Computed values

ionizing electron–Fe(CO)(NO)₂ collision producing Fe(NO)₂ + CO⁺ + 2e in the gas phase by CCSD(T)//ωB97X-D3(BJ) (remark: not checked against measurements) => thermochemical reaction threshold ΔE(0 K) 15.30 eV
gas-phase dissociative ionization e⁻ + Co(CO)2(NO)(thf) → Co(CO)2(thf)⁺ + NO + 2 e⁻, thf: tetrahydrofuran by B2GP-PLYP-D3(BJ)//ωB97X-D3(BJ) (remark: not checked against measurements) => thermochemical reaction threshold ΔE(0 K) 7.19 eV
gas-phase ion-pair formation e⁻ + SnMe(NMe2)2 → SnMe(NMe2)⁻ + NMe2⁺ (rearranged) + e⁻ by ωB97M-V//ωB97X-D3(BJ) (remark: not checked against measurements) => thermochemical reaction threshold ΔE(0 K) 6.33 eV
the gas-phase dissociative electron attachment e⁻ + Pt(OH)(acac) → Pt(OH) + acac⁻, acac: acetylacetonato by B2GP-PLYP-D3(BJ)//ωB97X-D3(BJ) (remark: not checked against measurements) => thermochemical reaction threshold ΔE(0 K) 0.77 eV
gas-phase dissociative ionization e⁻ + La(OMe)3 → La(OMe)2⁺ + OCH3 + 2 e⁻ by CCSD(T)//ωB97X-D3(BJ) (remark: not checked against measurements) => thermochemical reaction threshold ΔE(0 K) 9.44 eV
gas-phase reaction ScCl₃(pyridine) + e⁻ → ScCl₂(pyridine)⁺ + Cl⁻ + e⁻, py: pyridine by r²SCAN-D4//ωB97X-D3(BJ) (remark: not checked against measurements) => thermochemical reaction threshold ΔE(0 K) 7.44 eV
ligand-anion loss from Mg(OH)(Me-amd) by dissociative electron attachment in the gas phase, forming Me-amd⁻ and neutral Mg(OH), Me-amd: N,N'-dimethylacetamidinato by PBE0-D3(BJ)//ωB97X-D3(BJ) (remark: not checked against measurements) => thermochemical reaction threshold ΔE(0 K) 2.56 eV
the gas-phase dissociative ionization e⁻ + Mg(NHMe)(NEtMe) → Mg(NHMe) + NEtMe⁺ (rearranged) + 2 e⁻ by B2GP-PLYP-D3(BJ)//ωB97X-D3(BJ) (remark: not checked against measurements) => thermochemical reaction threshold ΔE(0 K) 8.11 eV
gas-phase dissociative electron attachment e⁻ + Hf(OMe)4(PMe3) → Hf(OMe)3(PMe3) + OCH3⁻ by r²SCAN-D4//ωB97X-D3(BJ) (remark: not checked against measurements) => thermochemical reaction threshold ΔE(0 K) 3.38 eV
gas-phase dissociative ionization e⁻ + Ti(NMe2)3(O2CH) → Ti(NMe2)3 + O2CH⁺ (rearranged) + 2 e⁻ by r²SCAN-D4//ωB97X-D3(BJ) (remark: not checked against measurements) => thermochemical reaction threshold ΔE(0 K) 12.71 eV
gas-phase ion-pair formation e⁻ + BMe2(StBu) → BMe(StBu)⁺ + CH3⁻ + e⁻ by CCSD(T)//ωB97X-D3(BJ) (remark: not checked against measurements) => thermochemical reaction threshold ΔE(0 K) 10.15 eV
electron-impact fragmentation of MnCl(CO)₃ gas into the anion MnCl(CO)₂⁻ and the cation CO⁺ by CCSD(T)//ωB97X-D3(BJ) (remark: not checked against measurements; some of this molecule's thresholds have a large triples correction; a ground state's spin is unsure) => thermochemical reaction threshold ΔE(0 K) 13.53 eV
ionizing electron–PtBr₂(CO)₂ collision producing PtBr₂(CO) + CO⁺ + 2e in the gas phase by CCSD(T)//ωB97X-D3(BJ) (remark: not checked against measurements) => thermochemical reaction threshold ΔE(0 K) 15.69 eV
the gas-phase dissociative electron attachment e⁻ + Si(NEtMe)(OMe)2 → Si(NEtMe)(OMe) + OCH3⁻ by CCSD(T)//ωB97X-D3(BJ) (remark: not checked against measurements) => thermochemical reaction threshold ΔE(0 K) 1.24 eV
gas-phase dissociative ionization e⁻ + ZnMe2(NHMe2) → ZnMe(NHMe2) + CH3⁺ + 2 e⁻ by CCSD(T)//ωB97X-D3(BJ) (remark: not checked against measurements) => thermochemical reaction threshold ΔE(0 K) 13.03 eV
gas-phase dissociative electron attachment e⁻ + P(NEt2)2(OH) → P(NEt2)2⁻ + OH by ωB97M-V//ωB97X-D3(BJ) (remark: not checked against measurements) => thermochemical reaction threshold ΔE(0 K) 3.57 eV